r2SCAN gives CrNi12Ga3 (P4/mmm) an electrons per atom (filled shells, Cr 3d) of 5.1, a band centre from the Fermi level (filled shells, Cr 3d) of -2.61 eV, an electrons per atom (filled shells, Ni 3d) of 8.8, a band centre from the Fermi level (filled shells, Ni 3d) of -2.06 eV, an electrons per atom (filled shells, Ga 4s) of 1.3 and a band centre from the Fermi level (filled shells, Ga 4s) of -7.52 eV.
r2SCAN predicts that CaAu2ZnGa2 (P-3m1) has an interband ε2 (3 eV) of 12 and an interband ε2 (5 eV) of 4.6.
r2SCAN predicts that Ba3Rh2Al3 (Pnma) has a formation energy of -0.41 eV per atom.
r2SCAN+rVV10 shifted to the HSE06 gap gives Na2SiO2(OH)2·4H2O (P-1) a refractive index at long wavelengths of 1.46, an electronic permittivity of 2.12, a refractive index at 589 nm of 1.47, a birefringence at long wavelengths of 0.008, a birefringence at 589 nm of 0.008 and a Abbe number of 76. Measurements on Na2SiO2(OH)2·4H2O (P-1) find a refractive index of 1.456 (triclinic, at 589 nm, single listed value).